Computed values

ωB97M-V//ωB97X-D3(BJ) predicts that gaseous LaCl2Br (name: bromodichlorolanthanum) has a contribution of lanthanum 5d atomic orbitals to the molecular orbital holding the excess electron in the relaxed anion of 50 %, a contribution of lanthanum 6s atomic orbitals to the molecular orbital holding the excess electron in the relaxed anion of 41 %, an excess-electron MO fraction outside the free atoms' occupied AO shells (optimized anion) of 10 % and an RMS orbital radius of the additional electron in the relaxed negative ion of 2.3 Å.